DFT (r2SCAN) predicts that near-interfacial V_O in an amorphous Al<sub>2</sub>O<sub>3</sub>/SiO<sub>2</sub> bilayer, both layers amorphous (z = 0.5 Å into amorphous SiO<sub>2</sub>, with z = 0 at interface 1) (remark: one site in one model; includes a wider rearrangement of the stack; the same calculation in HSE06 missed its lab check) has a (+2/0) charge transition level above the a-Al<sub>2</sub>O<sub>3</sub> VBM of 1.57 eV.